Computed values

Within PBE0, Si-site Al adjacent to O-site C in quartz (SiO2) (P3221) (remark: Al_Si–C_O(-1) is lower with its parts further apart) is found to have a complex binding energy for (Al_Si–C_O)′ formed from Al_Si′ + C_O^{×} (energy released on pairing) of -0.42 eV.
Within HSE06, Ga-site Zr adjacent to a vacancy on the O sublattice in β-Ga2O3 is found to have a complex binding energy for E_F at the CBM (energy released on pairing) of -0.40 eV and a complex binding energy for neutral pair from neutral constituents (energy released on pairing) of -0.40 eV.
Within r2SCAN, Hf-site Ba adjacent to O-site C in monoclinic HfO2 is found to have a complex binding energy for (Ba_Hf–C_O)^{••} formed from Ba_Hf′′ + C_O^{••••} (energy released on pairing) of 3.70 eV and a complex binding energy for (Ba_Hf–C_O)′′′′ formed from Ba_Hf′′ + C_O′′ (energy released on pairing) of -1.67 eV.
A vacancy on the O sublattice adjacent to a H interstitial in rhombohedral LaAlO3 was studied in PBE0 (remark: the atom fills the vacancy), where its complex binding energy for (V_O–H_i)^{•} formed from V_O^{×} + H_i^{•} (energy released on pairing) equals 3.70 eV.
As on C's site next to As on C's site in C (Fd-3m) was studied in r2SCAN, where its complex binding energy for (As_C–As_C)^{•} formed from As_C^{×} + As_C^{•} (energy released on pairing) equals -1.74 eV.